Compound & Space group & System & Method & Remark & Result \\
\hline
Rb2PdF3Br & Amm2 & - & vdW-DF3-opt1 & doubtful & me* 1.44 m_e \\
VNbCSn & P-3m1 & Zr substituting for V, 1 in 8 & r2SCAN & - & substitution energy E_sub -0.63 eV \\
barite-type KBF4 (1 0 0) surface & - & 13.0 Å film & HSE06 & - & surface energy σ 0.20 J/m^2 \\
Rh3Bi2S2 (rhodium bismuth sulfide) & R-3m & neutral bismuth vacancy (V_Bi) (6-fold site), 28-atom cell & r2SCAN & - & average outward displacement of the defect's nearest neighbors 0.087 Å; maximum change in position of a host atom 0.105 Å \\
In6TeSe2S12 & I4/m & - & PET-OMat-S (machine-learned potential) & - & alloy formation enthalpy from the I4/m parent compounds In2TeS4 and In2SeS4 2.855 meV per atom \\
CoAsO4 & Pnc2 & - & HSE06 & - & calculated largest energy gap near the Fermi level 3.413 eV; calculated HOMO-LUMO energy gap ΔEHL 3.413 eV \\
Li8Pb3 intermetallic & C2/m & - & SevenNet-0 (machine-learned potential) & - & formation energy -0.33 eV per atom \\
Ag2AlGaSSe3 & P1 & - & BEEF-vdW & - & me* 0.14 m_e \\
MnNiSe3 (manganese nickel selenide) & R-3 & - & LDA & not the ground state; doubtful: it includes the strain energy of another functional's geometry & formation energy -0.25 eV per atom \\
BaRh2GaAs (barium rhodium gallium arsenide) & I4mm & mercury incorporated on the gallium sublattice (Hg_Ga), 1 in 5 & r2SCAN & - & average DOS within approximately ±0.4 eV of the Fermi level 0.312 states/eV per atom \\
CdSnS2 (cadmium tin sulfide) & P63mc & (11-20) surface plane, 6.0 Å film & HISS & doubtful: it includes the strain energy of another functional's geometry & surface energy σ 0.23 J/m^2 \\
Li4CuNCl2 (1 0 0) surface & Immm & 3.6 Å film & PBEsol & - & E_vac − E_VBM 4.45 eV \\